DFT results

rev-vdW-DF2 gives Sn$_{2}$AsSe$_{2}$ (#12) a N(E) within ~0.4 eV of E$_{F}$ of 0.314 states/eV per atom.

LDA predicts that Pd4NiCuSn2 (Pmmm) has a N(E) within ~0.4 eV of E$_{F}$ of 0.407 states/eV per atom.

r2SCAN gives O substituting for N in Mo3N2 (R-3m) (1 in 14) a N(E) within ~0.4 eV of E$_{F}$ of 0.528 states/eV per atom.

PBEsol predicts that Sr2Au3Ga4Sb (C222) has a N(E) within ~0.4 eV of E$_{F}$ of 0.382 states/eV per atom.